Simulation summary

According to PBEsol with a finer k-mesh on r2SCAN+rVV10 geometries, the short-circuited W(110)/Pca2_1-Hf0.5Zr0.5O2(001)/W(110) heterostructure (8 cation planes thick, ordered alloy, bcc W strained to fit the film, abrupt single-domain model, polarization counted from cubic fluorite, with 1/6 O added for each outermost cation at its top interface, at the top electrode) (remark: the same calculation in r2SCAN+rVV10 missed its lab check; includes any change in the interface's bonding) has a change in the electron barrier on polarization switching (pointing away from the electrode minus toward it) of -0.43 eV.
At the PBEsol with a finer k-mesh on r2SCAN+rVV10 geometries level, (001)-oriented polar orthorhombic ZrO2 (space group Pca2_1) between short-circuited zirconium-terminated ZrB2(0001) electrodes (8 cation planes thick, AlB2-type ZrB2 strained to fit the film, abrupt single-domain model, polarization counted from cubic fluorite) (remark: the same calculation in r2SCAN+rVV10 missed its lab check; includes any change in the interface's bonding) shows a change in the electron barrier on polarization switching (pointing away from the electrode minus toward it) of 0.40 eV.
At the RPBE on r2SCAN+rVV10 geometries level, a shorted capacitor of wurtzite Al0.67Sc0.33N (0001) on Pt(111) and under Nb-ended NbN(111) (8 cation planes thick, ordered alloy with zigzag chains of the rarer cation, fcc Pt and rock-salt NbN strained to fit the film, abrupt single-domain model, at the top electrode) (remark: the same calculation in r2SCAN+rVV10 missed its lab check; the top electrode is strained by up to 5.0%; a band edge is near the Fermi level in r2SCAN+rVV10, so carriers may spill into the film; includes any change in the interface's bonding) shows a change in the electron barrier on polarization switching (pointing away from the electrode minus toward it) of 0.96 eV.
According to r2SCAN+rVV10, the short-circuited Mo(110)/Pca2_1-HfO2(001)/Mo(110) heterostructure (8 cation planes thick, bcc Mo strained to fit the film, abrupt single-domain model, polarization counted from cubic fluorite, with 1/2 H added for each outermost cation at its top interface, at the top electrode) (remark: this method missed its lab check; includes any change in the interface's bonding) has a change in the electron barrier on polarization switching (pointing away from the electrode minus toward it) of -0.43 eV and an effective screening length of -0.032 Å.
According to r2SCAN+rVV10, a shorted capacitor of wurtzite Zn0.67Mg0.33O (0001) between Rh-ended RhAl(001) electrodes (8 cation planes thick, ordered alloy with zigzag chains of the rarer cation, CsCl-type RhAl strained to fit the film, abrupt single-domain model) (remark: this method missed its lab check; the electrode is strained by up to 5.8%; includes any change in the interface's bonding) has a change in the electron barrier on polarization switching (pointing away from the electrode minus toward it) of -0.22 eV and an effective screening length of -0.012 Å.
At the PBEsol with a finer k-mesh on r2SCAN+rVV10 geometries level, (001)-oriented polar orthorhombic Hf0.5Zr0.5O2 (space group Pca2_1) between short-circuited titanium-terminated TiN(111) electrodes (8 cation planes thick, ordered alloy, rock-salt TiN strained to fit the film, single domain, polarization counted from cubic fluorite, with Si in place of all the outermost cations at its top interface, at the top electrode) (remark: the same calculation in r2SCAN+rVV10 missed its lab check; an interface reacted; includes any change in the interface's bonding) shows a change in the electron barrier on polarization switching (pointing away from the electrode minus toward it) of 1.06 eV.
At the PBEsol on r2SCAN+rVV10 geometries level, a shorted capacitor of wurtzite Zn0.67Mg0.33O (0001) between Re(0001) electrodes (8 cation planes thick, ordered alloy with zigzag chains of the rarer cation, hcp Re strained to fit the film, single domain) (remark: the same calculation in r2SCAN+rVV10 missed its lab check; an interface reacted; a band edge is near the Fermi level in r2SCAN+rVV10, so carriers may spill into the film; includes any change in the interface's bonding) shows a change in the electron barrier on polarization switching (pointing away from the electrode minus toward it) of -0.80 eV.
At the LDA on r2SCAN+rVV10 geometries level, the SrVO3(001)/Pca2_1-Hf0.5Zr0.5O2(001)/SrVO3(001) heterostructure in short circuit with VO2 electrode termination at both interfaces (8 cation planes thick, ordered alloy, cubic perovskite SrVO3 strained to fit the film, abrupt single-domain model, polarization counted from cubic fluorite) (remark: the same calculation in r2SCAN+rVV10 missed its lab check; the electrode is strained by up to 6.8%; an electrode reconstructed; sensitive to spin; includes any change in the interface's bonding) shows a change in the electron barrier on polarization switching (pointing away from the electrode minus toward it) of -0.35 eV.
At the PBEsol on r2SCAN+rVV10 geometries level, a shorted capacitor of polar (Pca21) ZrO2 (001) between W(110) electrodes (8 cation planes thick, bcc W strained to fit the film, abrupt single-domain model, polarization counted from cubic fluorite, with 1/2 H added for each outermost cation at its top interface, at the top electrode) (remark: the same calculation in r2SCAN+rVV10 missed its lab check; includes any change in the interface's bonding) shows a change in the electron barrier on polarization switching (pointing away from the electrode minus toward it) of -0.17 eV.
According to PBEsol with a finer k-mesh on r2SCAN+rVV10 geometries, a shorted capacitor of wurtzite Al0.67Sc0.33N (0001) between Mo(110) electrodes (8 cation planes thick, ordered alloy with zigzag chains of the rarer cation, bcc Mo strained to fit the film, abrupt single-domain model, with Hf in place of all the outermost cations at its top interface, at the bottom electrode) (remark: the same calculation in r2SCAN+rVV10 missed its lab check; includes any change in the interface's bonding) has a change in the electron barrier on polarization switching (pointing away from the electrode minus toward it) of -0.50 eV.
At the LDA on r2SCAN+rVV10 geometries level, a shorted capacitor of wurtzite Zn0.67Mg0.33O (0001) between Ta-ended TaC(111) electrodes (8 cation planes thick, ordered alloy with zigzag chains of the rarer cation, rock-salt TaC strained to fit the film, single domain) (remark: the same calculation in r2SCAN+rVV10 missed its lab check; an interface reacted; a band edge is near the Fermi level in r2SCAN+rVV10, so carriers may spill into the film; includes any change in the interface's bonding) shows a change in the electron barrier on polarization switching (pointing away from the electrode minus toward it) of 0.22 eV.
According to PBEsol on r2SCAN+rVV10 geometries, a shorted capacitor of wurtzite Al0.86Sc0.14N (0001) between N-ended VN(111) electrodes (8 cation planes thick, ordered alloy with zigzag chains of the rarer cation, rock-salt VN strained to fit the film, abrupt single-domain model) (remark: the same calculation in r2SCAN+rVV10 missed its lab check; an electrode reconstructed; includes any change in the interface's bonding) has a change in the electron barrier on polarization switching (pointing away from the electrode minus toward it) of -0.14 eV.
At the r2SCAN+rVV10 level, a w-Al0.67Sc0.33N(0001) parallel-plate capacitor (VN(001) plates, shorted, V = 0) (8 cation planes thick, ordered alloy with zigzag chains of the rarer cation, rock-salt VN strained to fit the film, abrupt single-domain model) (remark: this method missed its lab check; sensitive to spin; includes any change in the interface's bonding) shows a change in the electron barrier on polarization switching (pointing away from the electrode minus toward it) of 0.81 eV and an effective screening length of 0.037 Å.
According to LDA on r2SCAN+rVV10 geometries, a shorted thin-film capacitor of wurtzite-structured Al0.67Sc0.33N(0001) with Ti-terminated TiN(111) as top and bottom electrodes (8 cation planes thick, ordered alloy with zigzag chains of the rarer cation, rock-salt TiN strained to fit the film, single domain, with Mg in place of all the outermost cations at its top interface, at the bottom electrode) (remark: the same calculation in r2SCAN+rVV10 missed its lab check; the electrode is strained by up to 5.6%; an interface reacted; includes any change in the interface's bonding) has a change in the electron barrier on polarization switching (pointing away from the electrode minus toward it) of -1.04 eV.
According to r2SCAN+rVV10, a shorted thin-film capacitor of wurtzite-structured Al0.86B0.14N(0001) with N-terminated NbN(111) as top and bottom electrodes (8 cation planes thick, ordered alloy with zigzag chains of the rarer cation, rock-salt NbN strained to fit the film, single domain) (remark: this method missed its lab check; an electrode reconstructed; an interface reacted; includes any change in the interface's bonding) has a change in the electron barrier on polarization switching (pointing away from the electrode minus toward it) of 0.95 eV and an effective screening length of 0.031 Å.
At the RPBE on r2SCAN+rVV10 geometries level, a shorted capacitor of wurtzite AlN (0001) between Nb(111) electrodes (8 cation planes thick, bcc Nb strained to fit the film, abrupt single-domain model) (remark: the same calculation in r2SCAN+rVV10 missed its lab check; an electrode reconstructed; includes any change in the interface's bonding) shows a change in the electron barrier on polarization switching (pointing away from the electrode minus toward it) of -0.20 eV.